Computed values

[r2SCAN] Ag at the Σ13 (320)[001] symmetric tilt grain boundary in fcc Cu, substituting for Cu 1.3 Å from the boundary plane, one solute atom per 0.69 nm² (remark: this method missed its lab check): segregation energy from a substitutional site in bulk Cu (negative if bound) = -0.19 eV
[r2SCAN] Ta at the coincidence interface of Cu(111) with Ru(0001), substituting for Cu 3.2 Å from the interface plane, one solute atom per 0.72 nm², matched at 13:12 surface cells, rotated by 16.1°, Ru strained by -2.7% and -2.7% (remark: not checked against measurements; an idealized interface, with no sites tried inside the Ru): segregation energy from a substitutional site in bulk Cu (negative if bound) = -0.31 eV
[r2SCAN] Al at the coincidence interface of Cu(111) with Al-terminated wurtzite AlN(0001), substituting on the most compressed Cu site, one solute atom per 0.72 nm², matched at 13:9 surface cells, rotated by 13.9°, AlN strained by -2.2% and -2.2% (remark: not checked against measurements; an idealized interface, with no sites tried inside the AlN): segregation energy from a substitutional site in bulk Cu (negative if bound) = 0.11 eV
[r2SCAN] Zr at the Cu(111)/TaN(0001) coincidence interface with Ta-terminated WC-type TaN, substituting on the most compressed Cu site, one solute atom per 0.66 nm², matched at 4:3 surface cells, rotated by 30°, TaN strained by -0.6% and -0.6% (remark: not checked against measurements; an idealized interface, with no sites tried inside the TaN): segregation energy from a substitutional site in bulk Cu (negative if bound) = -0.14 eV
[RPBE] Bi at the coincidence interface of Cu(111) with bcc Ta(110), one solute atom per 0.78 nm², matched at 14:10 surface cells, rotated by 10.2°, Ta strained by 3.1% and -2.7% (remark: not checked against measurements; an idealized interface, with no sites tried inside the Ta): segregation energy from a substitutional site in bulk Cu (negative if bound) (most stable site) = -0.67 eV
[RPBE] Cr at the Cu/α-Al2O3 coincidence phase boundary, (111) plane of Cu against the O-terminated (0001) plane of α-Al2O3, one solute atom per 0.72 nm², matched at 13:4 surface cells, rotated by 13.9°, Al2O3 strained by -4.2% and -4.2% (remark: not checked against measurements; an idealized interface, with no sites tried inside the Al2O3; a lower, rearranged form isn't counted; the host has moments that may be an artifact): segregation energy from a substitutional site in bulk Cu (negative if bound) (most stable site) = -3.31 eV
[PBEsol] W at the Cu/β-Si3N4 coincidence phase boundary, (111) plane of Cu against (0001) plane of β-Si3N4, one solute atom per 0.50 nm², matched at 9:1 surface cells, rotated by 0°, Si3N4 strained by -0.3% and -0.3% (remark: not checked against measurements; an idealized interface, with no sites tried inside the Si3N4): segregation energy from a substitutional site in bulk Cu (negative if bound) (most stable site) = -0.48 eV
[r2SCAN] Ag at the coincidence interface of Cu(111) with N-terminated TiN(111), substituting for Cu 0.8 Å from the interface plane, one solute atom per 0.66 nm², matched at 4:3 surface cells, rotated by 30°, TiN strained by -2.4% and -2.4% (remark: not checked against measurements; an idealized interface, with no sites tried inside the TiN): segregation energy from a substitutional site in bulk Cu (negative if bound) = 0.25 eV